Calculated properties

formula, space group, case, method, remark, result
C₁₈H₁₅CrNO₃, #2, "point defect Cl(O), Wyckoff 2i, at 0.41 0.1 0.03 in direct coordinates", DD-RSH-CAM, -, (0/1+) level relative to the valence band maximum 2.29 eV; (0/1+) level's depth below the conduction band minimum 3.47 eV; (1−/0) level relative to the valence band maximum 5.01 eV; (1−/0) level's depth below the conduction band minimum 0.75 eV
K₂SeBr₆, #128, "point defect V(Br), 8h site at (0.21, 0.3, 0)", r2SCAN+rVV10 with HSE06 band edges, -, (0/1+) level relative to the valence band maximum 1.23 eV; (0/1+) level's depth below the conduction band minimum 1.25 eV; (1−/0) level relative to the valence band maximum 1.68 eV; (1−/0) level's depth below the conduction band minimum 0.80 eV
C6H6NNaO3S, P21/c, "H vacancy, site 4e at 0.14 0.08 0.8", hybrid DFT (HSE06), further charges may be stable, (1−/0) level relative to the valence band maximum 2.09 eV; (1−/0) level's depth below the conduction band minimum 2.04 eV
BaCu₂GeS₄, #152, point defect Hᵢ, hybrid DFT (HSE06), -, (1−/1+) level relative to the valence band maximum 1.12 eV; (1−/1+) level's depth below the conduction band minimum 1.27 eV